Simulation summary

Q: What does PBE+D3(BJ) give for a sheet of In2Sb4Se6Te3?
A: The CBM depth below vacuum is 5.09 eV.

Q: What does PBE give for Cu substituting for Ni (site 2 of 5) in MnFe2Co2Ni7 (Pmmm) (14.3% Cu)?
A: The electronic density of states near the Fermi level (within about 0.4 eV) is 0.829 states/eV per atom, the spin polarization near the Fermi level is -43.56 %, the M_tot per cell is 15.43 μB and the largest single-site spin moment (m_max) is 3.271 μB.